DFT results

## Br6CaRa2 (space group I4/m)
r2SCAN+rVV10 results
density: 5.29 g/cm³
energy above competing phases: 75 meV/atom
cohesive energy: 3.97 eV/atom

## Fe2O3 (space group C2)
r2SCAN+U results
density: 4.86 g/cm³
energy above competing phases: 46 meV/atom
measured: Fe2O3 (trigonal, R-3c): density 5240 kg/m³ (293 K)

## N3Na3W (space group Pc)
DFT (r2SCAN) results
density: 4.51 g/cm³
energy above competing phases: 18 meV/atom
cohesive energy: 4.24 eV/atom

## LuRhF8 (space group Cccm)
DFT (r2SCAN) results
density: 4.84 g/cm³
energy above competing phases: 24 meV/atom
cohesive energy: 4.33 eV/atom